Computed values

We ran HSE on a complex of F at an interstitial site and a N substitutional on O in monoclinic zirconia (remark: N_O–F_i(+3) can rearrange into a lower defect; the host may rearrange around N_O–F_i(+3); N_O–F_i can rearrange into a lower defect) and found that its metastable transition level above valence band (+3/+2) is 1.95 eV and its metastable transition level below conduction band (+3/+2) is 3.25 eV.